First-principles data

| compound | case | theory | remark | result |
|---|---|---|---|---|
| decomposition of adsorbed Al(CH3)3I to adsorbed Al(CH3)2I and adsorbed CH3 on Al-terminated θ-CuAl2(001) | - | rev-vdW-DF2 | this method missed its lab check | activation energy (Ea) relative to the adsorbed reactant state 0.36 eV |
| the reaction cyclo[CCHCHCHCH]* → CHCHCHCHC* on Ru(0001) | - | r²SCAN+rVV10//rev-vdW-DF2 | the same calculation in rev-vdW-DF2 missed its lab check | activation energy (Ea) relative to the adsorbed reactant state 0.60 eV |
| the reaction H2* → 2 H* on Mo(110) precovered with 10.7 O per nm² | 1.12 nm² cell | optB88-vdW//rev-vdW-DF2 | the same calculation in rev-vdW-DF2 missed its lab check on clean surfaces' barriers; the layer has a lower arrangement that the search missed | activation energy (Ea) relative to the adsorbed reactant state 0.19 eV; apparent activation barrier, referenced to the gas-phase reactant 0.00 eV; coverage-induced shift of the transition-state energy from its clean-surface value, both relative to the gas phase 0.27 eV |
| surface reaction CH2CH2CHC_ads → CHCH2CHC_ads + H_ads on single-crystal Rh(211) | - | rev-vdW-DF2 | this method missed its lab check | activation energy (Ea) relative to the adsorbed reactant state 0.45 eV |